r2SCAN+rVV10 gives a free-standing (100) film of 6 cation layers cut from antipolar orthorhombic (Pbca) ZrO2 (indexed on a 10.1 × 5.3 × 5.1 Å cell, with 1 × (3 O replaced by 2 N) on each face per 27 Å² cell) (remark: not checked against measurements) an eff. coordination no., cation layer 1 from the surface, avg. of both faces of 4.8, an eff. coordination no., cation layer 2 from the surface, avg. of both faces of 6.5 and an eff. coordination no., cation layer 3 from the surface, avg. of both faces of 6.8.
r2SCAN+rVV10 predicts that a free-standing (100) slab of polar orthorhombic (Pca21) HfO₂ with 8 cation layers (polar axis along c, 2 O per surface replaced by 2 F each, per 25 Å² cell) (remark: not checked against measurements) has an eff. coordination no., cation layer 1 from the surface, avg. of both faces of 6.6, an eff. coordination no., cation layer 2 from the surface, avg. of both faces of 6.8, an eff. coordination no., cation layer 3 from the surface, avg. of both faces of 6.8 and an eff. coordination no., cation layer 4 from the surface, avg. of both faces of 6.8.
r2SCAN+rVV10 gives a free-standing (011) film of 8 cation layers cut from polar orthorhombic (Pca21) Hf0.5Zr0.5O2 (polar axis c, Hf and Zr in alternate planes, with 1 × (F⁻ added on the positive face and H⁺ added on the negative face) per 37 Å² cell) (remark: not checked against measurements) an effective CN in cation plane 1, counted from the surface toward which the polarization points of 5.5, an effective CN in cation plane 2, counted from the surface toward which the polarization points of 6.5, an effective CN in cation plane 3, counted from the surface toward which the polarization points of 6.8, an effective CN in cation plane 4, counted from the surface toward which the polarization points of 6.7, an effective CN in cation plane 5, counted from the surface toward which the polarization points of 6.7 and an effective CN in cation plane 6, counted from the surface toward which the polarization points of 6.7.